In3Ga2AlAs6 in P3m1, No. 156 by GFN1-xTB (tight binding) (remark: without LO-TO splitting) → maximum zone-center phonon frequency (no LO-TO splitting) 331 1/cm